Crystal & Symmetry & System & Functional & Density of states within about 0.4 eV of the Fermi level [states/eV per atom] \\
\hline
trigonal TaAlC$_2$ & P3m1 & point defect Si$_\text{Al}$, 1 in 9 & OFR2 & 0.089 \\